First-principles data

formula  functional  result
a Σ17(530) grain boundary in Cu with O in hole 1  PET-MAD (a learned potential)  ΔE_seg per defect -1.18 eV; GB energy 0.4 J/m^2; GB expansion eGB 0.401 Å
sample 4 of an amorphous Ti₀.₃₃Si₀.₆₇ contact on Si with the B dopant next to 1 Si at void site 3 of the film  r²SCAN (VASP, relaxed)  energy change on segregation from the bulk -0.486 eV; shift in the Schottky barrier for electrons -0.04 eV; change in volume relative to the undoped structure 7.26 Å³
S for Ge in plane 1 (site 3, with 1 Ge and 3 Si as neighbours) at a contact of amorphous Ti0.50(Si,Ge)0.50 on Si0.5Ge0.5, sample 11  PET-MAD (a learned potential, unrelaxed)  energy change on segregation from the bulk -0.633 eV
In-for-Si substitution at plane 3, site 3 (4-fold coordinated by Si) in a-Ni₀.₅₀Si₀.₅₀-on-Si contact sample 4  a tunnelling model on r²SCAN (VASP, relaxed, spin orbit: False)  log₁₀ of the contact resistance-area product in Ω·cm² -9.38
Σ17(223) grain boundary in Cu with C at both interstitial site 1 and the loose substitutional site  PET-MAD (a learned potential)  ΔE_seg per defect -0.103 eV; GB energy 0.587 J/m^2; GB expansion eGB 0.579 Å
B for Si in plane 3 (site 1, with 4 Si as neighbours) at a contact of amorphous Zr0.50Si0.50 on Si, sample 3  r²SCAN (VASP, relaxed, k points: 4)  energy change on segregation from the bulk -0.468 eV; shift in the Schottky barrier for electrons 0.577 eV; change in volume relative to the undoped structure -10.9 Å³
a Σ9(221) grain boundary in Mo with S in hole 3  r²SCAN  ΔE_seg per defect -2.72 eV; GB energy 0.812 J/m^2; GB expansion eGB 0.647 Å; grain boundary specific resistivity 1.098 fΩ m²
Si hopping along Si³⁺-Si³⁺-O at a Si(001)/SiO2 interface, model B (entry 1: Si-Si 2.26 Å, Si-O-Si 123°) at -0.1% strain  PET-MAD (a learned potential)  defect formation energy relative to the atom in c-Si 4.05 eV; total-energy change for the migration step -0.162 eV
Ge hopping along Ge(for Si¹⁺)-O-Si³⁺ at a Si(110)/SiO2 interface, model G (across 28: Si-O-Si 150°) at -2.0% strain  PET-MAD (a learned potential)  defect formation energy relative to the atom in c-Si 3.10 eV; total-energy change for the migration step 1.95 eV
In-for-Si substitution at plane 4, site 1 (4-fold coordinated by Si) in a-Ti₀.₅₀Si₀.₅₀-on-Si contact sample 11  r²SCAN (VASP, relaxed, force limit: 0.01, spin orbit: False)  energy change on segregation from the bulk -0.77 eV; shift in the Schottky barrier for electrons 0.398 eV; change in volume relative to the undoped structure 7.12 Å³
Si hopping along Si²⁺-O-C(for Si³⁺) at a Si(110)/SiO2 interface, model D (across 12: Si-O-Si 134°)  r²SCAN (CP2K, relaxed, arrangements: 3)  defect formation energy relative to the atom in c-Si 2.34 eV; total-energy change for the migration step -1.04 eV
P for Si in plane 3 (site 3, with 4 Si as neighbours) at a contact of amorphous Co0.50Si0.50 on Si, sample 2  a tunnelling model on r²SCAN (our DFT code, on VASP's structure)  log₁₀ of the contact resistance-area product in Ω·cm² -9.37
Σ3(112) iridium grain boundary with phosphorus segregated to interstitial site 2  PET-MAD (a learned potential)  ΔE_seg per defect -0.864 eV; GB energy 0.0808 J/m^2; GB expansion eGB 0.765 Å
B substituting for Si on the film side of the a-Ti₀.₃₃(Si,Ge)0.67/Si₀.₅Ge₀.₅ contact (site 2, coordinated to 2 Ti, 3 Ge and 1 Si, sample 3)  PET-MAD (a learned potential, unrelaxed)  energy change on segregation from the bulk -0.304 eV
Si-site Sb at the junction of amorphous Co₀.₅₀Si₀.₅₀ with Si (sample no. 2, layer 1, site no. 3, local environment: 4 Co, 2 Si)  HSE06+SOC  energy change on segregation from the bulk -1.04 eV; shift in the Schottky barrier for electrons -0.264 eV
single O hop via Si⁰-Si²⁺-O (Si(001)/SiO₂ interface, model B, entry #44, r(Si-Si) = 2.35 Å, θ(Si-O-Si) = 149°)  PET-MAD (a learned potential)  total-energy change for the migration step 5.70 eV; migration energy 6.06 eV
O adsorbed on monolayer Al on Ir/Rh(111)  the mean of r²SCAN and BEEF-vdW  adsorption energy of oxygen at a coverage of 1/4 ML -4.86 eV; adsorption energy of oxygen on increasing the coverage from 1/4 to 1/2 ML -4.75 eV; differential adsorption energy of oxygen on going from 1/2 to 1 monolayer -4.89 eV; ΔΦ at 1/4 ML 0.27 eV; perpendicular O–substrate stretch at θ = 1/4 ML 483 cm^-1; energy of interchanging the first and second layers of the O-covered surface 1.3 eV atom⁻¹
CF(OCH₃) insertion into H₃Si-AsH₂  r²SCAN (Psi4)  dissociation energy of the complex back to reactants 6.07 kJ/mol; activation barrier for insertion 21.57 kJ/mol; energy change of the reaction -130.70 kJ/mol
CH3F exchanging with F2Si in an F-capped Si2O2 ring  OrbMol (a learned potential, on PBE0 structures)  energy barrier 2.001 eV; E_rxn -1.831 eV
barium diffusing along Si³⁺–O–Si⁴⁺ bridge 22 (bond angle 141°) in SiO₂/Si(111) interface model A strained by -2.4%  PET-MAD (a learned potential)  defect formation energy relative to the atom in c-Si -6.26 eV; total-energy change for the migration step 2.21 eV
Σ11(113) grain boundary in Ir with substitutional S at the loose site in a 3-fold supercell  LDA (Quantum ESPRESSO, on a learned potential's structure)  ΔE_seg per defect -0.42 eV
O/Au(111) adsorption system  the mean of r²SCAN and BEEF-vdW  adsorption energy of oxygen at a coverage of 1/4 ML -0.0502 eV; ΔΦ at 1/4 ML 0.66 eV; perpendicular O–substrate stretch at θ = 1/4 ML 366 cm^-1; energy of interchanging the first and second layers of the O-covered surface 0.00 eV atom⁻¹
Ga(CH₃) insertion into H₃CH₂Si-PH₂  CCSD(T) at the basis limit  dissociation energy of the complex back to reactants 14.06 kJ/mol; activation barrier for insertion 76.15 kJ/mol; energy change of the reaction -93.14 kJ/mol
O2 on Re(0001) at -4.8% strain, with oxygen at 3/4 ML  PET-MAD (a learned potential)  activation energy for O₂ dissociation 0.00 eV; dissociative adsorption energy of O₂ -6.97 eV
interstitial Sn in the amorphous film of an a-Ti₀.₅₀Si₀.₅₀/Si contact (site 1, 1 Ti and 8 Si neighbors, sample 1)  HSE06 (VASP, unrelaxed)  energy change on segregation from the bulk 2.57 eV; shift in the Schottky barrier for electrons -0.0447 eV
O adsorbed on monolayer Mo on Rh/Os(0001)  PET-MAD (a learned potential)  adsorption energy of oxygen at a coverage of 1/4 ML -5.24 eV; adsorption energy of oxygen on increasing the coverage from 1/4 to 1/2 ML -5.15 eV; differential adsorption energy of oxygen on going from 1/2 to 1 monolayer -4.71 eV; perpendicular O–substrate stretch at θ = 1/4 ML 523 cm^-1
Sb_Si defect at film site 13 of Si/a-Ti₀.₅₀Si₀.₅₀ interface sample 8 (coordination environment: 6 Ti, 1 Si)  a tunnelling model on r²SCAN (VASP, relaxed)  log₁₀ of the contact resistance-area product in Ω·cm² -9.19
Σ = 7 (111) twist boundary in copper containing a monovacancy at its most spacious site  LDA (CP2K, on a learned potential's structure)  grain boundary specific resistivity 0.1587 fΩ m²
Ru (101̄4) grain boundary with interstitial S at site 2 and substitutional C at the loose site  PET-MAD (a learned potential)  ΔE_seg per defect -0.493 eV; GB energy 0.975 J/m^2; GB expansion eGB 0.990 Å
(112̄2) grain boundary in ruthenium with sulfur occupying interstitial position 1  LDA (VASP, on a learned potential's structure)  ΔE_seg per defect -0.854 eV; GB energy 0.3 J/m^2
oxygen on +4%-strained Ti_ML/Ir/W(110)  HSE06 (our DFT code)  adsorption energy of oxygen at a coverage of 1/4 ML -5.99 eV; ΔΦ at 1/4 ML -0.15 eV
Σ = 11 (113) CSL boundary in iridium with one H atom in each of voids 1 and 2 and Si in place of the tightly packed Ir atom  r²SCAN  ΔE_seg per defect -0.433 eV; GB energy -1.10 J/m^2; GB expansion eGB 1.81 Å